[PBEsol] Gd₂Cu₂In [P4/mbm] (remark: doubtful): spin polarization around the Fermi energy = -2.91 %